First-principles data

PBE0-D3(BJ)//ωB97X-D3(BJ) gives the gas-phase dissociation AlMe2(OtBu) → AlMe2 + OtBu (remark: not checked against measurements) a bond dissociation energy at 0 K of 4.81 eV.

B2GP-PLYP-D3(BJ)//ωB97X-D3(BJ) predicts that the gas-phase dissociation AlMe2(CH2SiMe3) → AlMe(CH2SiMe3) + CH3 (remark: not checked against measurements) has a bond dissociation energy at 0 K of 3.46 eV.

r2SCAN-D4//ωB97X-D3(BJ) predicts that the dissociation of gaseous Au(N2) into Au and N2 (remark: not checked against measurements) has a bond dissociation energy at 0 K of 0.04 eV.

ωB97M-V//ωB97X-D3(BJ) predicts that the gas-phase dissociation Rh(acac)(CO) → Rh(acac) + CO (acac: acetylacetonato) (remark: not checked against measurements; far from the other functionals; a ground state's spin is unsure; spin-contaminated) has a bond dissociation energy at 0 K of 2.01 eV.

r2SCAN-D4//ωB97X-D3(BJ) predicts that the loss of NH2 from SiH2(NH2)2 to give SiH2(NH2) in the gas phase (remark: not checked against measurements) has a bond dissociation energy at 0 K of 4.25 eV.

ωB97M-V//ωB97X-D3(BJ) gives the gas-phase dissociation i-C3F7 → CF3CCF3 + F (parent molecule: heptafluoroisopropyl radical) (remark: not checked against measurements) a bond dissociation energy at 0 K of 5.19 eV.

PBE0-D3(BJ)//ωB97X-D3(BJ) gives the gas-phase dissociation W(tBu)Cl5 → WCl5 + tBu (remark: not checked against measurements) a bond dissociation energy at 0 K of 0.50 eV.

B2GP-PLYP-D3(BJ)//ωB97X-D3(BJ) gives the gas-phase dissociation AlH(NHMe) → Al(NHMe) + H (remark: not checked against measurements) a bond dissociation energy at 0 K of 1.77 eV.